Task: estimate the HSE06 on r2SCAN+rVV10 geometries result for a free-standing (100) film of 6 cation layers cut from monoclinic (P21/c) ZrO2 (with 2 HCl taken up on each face per 28 Å² cell) (remark: not checked against measurements; sensitive to the arrangement of H; the k-mesh can miss a band edge).
Answer: mean ionization potential (IP) of the top and bottom surfaces 8.60 eV, electron affinity E$_{vac}$ − E$_{C}$ (avg. of both sides) 4.04 eV and theoretical E$_{gap}$ (counting any surface states) 4.56 eV

Q: What does HSE06 on r2SCAN+rVV10 geometries give for a vacuum-separated Hf$_{0.5}$Zr$_{0.5}$O$_{2}$ (001) slab containing 6 cation planes and constructed from the non-centrosymmetric orthorhombic structure (space group Pca2_1) (polar axis c, Hf and Zr in alternate planes, with 1 × (3 O replaced by 2 N) on each face per 26 Å² cell, faces named by its polarization as cut) (remark: not checked against measurements; the film left that phase as it relaxed, and what it became depends on the search; the k-mesh can miss a band edge)?
A: The ionisation potential at the positive polar surface is 7.24 eV, the IP (P⁻ surface) is 7.01 eV, the P+ surface electron affinity is 2.94 eV, the P− surface electron affinity is 2.71 eV and the theoretical E$_{gap}$ (counting any surface states) is 4.30 eV.

Q: What does r2SCAN+rVV10 give for a vacuum-separated HfO$_{2}$ (111) slab containing 5 cation planes and constructed from the non-centrosymmetric orthorhombic structure (space group Pca2_1) (polar axis: c, cell area: 45 Å², adsorbed H$_{2}$O: 2 per face, H⁺ moved from positive to negative face: 1) (remark: the same calculation in HSE06 missed its lab check; sensitive to the arrangement of H; the k-mesh can miss a band edge)?
A: The IE from the bulk valence band edge (P⁺ face) is 6.18 eV and the IE from the bulk valence band edge (P⁻ face) is 6.50 eV.